DFT results

## tetragonal Sr2HfZrO6 (I4/m)
r2SCAN results
density: 6.510 g/cm3
mean NN distance: 2.185 angstrom
length of lattice vector a: 5.757 angstrom
lattice parameter c: 8.326 angstrom
mean bond length at the Hf site for 6-fold coordination: 2.077 angstrom
mean bond length at the Zr site for 6-fold coordination: 2.092 angstrom

## KBaBi (F-43m)
r2SCAN results
density: 4.372 g/cm3
mean NN distance: 3.623 angstrom
length of lattice vector a: 8.366 angstrom
average distance from the Bi site to its 8 nearest neighbors: 3.623 angstrom